## isolated neutral Be–Ta diatomic system, state: lowest found, energy reference: free atoms
scalar-relativistic CCSD(T) results
remark: not checked against measurements
interaction potential at an internuclear distance of 0.45 Å: 640.3 eV
interaction potential at an internuclear distance of 0.5 Å: 467.0 eV
interaction potential at an internuclear distance of 0.6 Å: 263.8 eV